First-principles data

Formula; Symmetry; Method; Distance to the next valence band of its spin [eV]
CuGa2O4; P4122; r²SCAN; 0.00
LaCrTe3; Pnma; r2SCAN+rVV10; 0.00
CaAg2ZnF8; P-1; r²SCAN; 0.06
HfFeAcO5; C2/c; r2SCAN+U; 0.00